DFT results

additional He atom in a-Ta<sub>4</sub>N<sub>5</sub>, averaged over structural models by r²SCAN (remark: not checked against measurements; a cell of the glass isn't fully settled; the settled glass's own saddles weren't calculated, which makes the barrier unsure; a learned potential made the glass) => zero-point correction to the activation energy of permeation (from He gas) 0.11 eV, ZPE correction to E<sub>D</sub> 0.03 eV
additional F atom in a-W<sub>64</sub>B<sub>20</sub>N<sub>16</sub>, averaged over structural models by r²SCAN (remark: not checked against measurements; one hop may have a higher saddle; a cell of the glass isn't fully settled; the settled glass's own saddles weren't calculated, which makes the barrier unsure; an unconverged hop may be higher; leaves out a cell with no converged saddle; a learned potential made the glass) => ZPVE correction to the permeation activation energy, F<sub>2</sub> gas reference 0.02 eV
additional Cl atom in a-Ta<sub>75</sub>Si<sub>25</sub>, averaged over structural models by r²SCAN (remark: not checked against measurements; a learned potential made the glass) => ZPVE correction to the permeation activation energy, Cl<sub>2</sub> gas reference 0.02 eV
additional N atom in a-Ru<sub>70</sub>Ta<sub>30</sub>, averaged over structural models by r²SCAN (remark: not checked against measurements; a learned potential made the glass) => ZPVE correction to the permeation activation energy, N<sub>2</sub> gas reference -0.01 eV